First-principles data

BaCrO<sub>6</sub>Se in C2, No. 5, neutral native oxygen interstitial, 27-atom simulation cell, with respect to the elemental phases
functional: HSE06
remark: doubtful: it includes the strain energy of another functional's geometry
formation enthalpy: 1.1 eV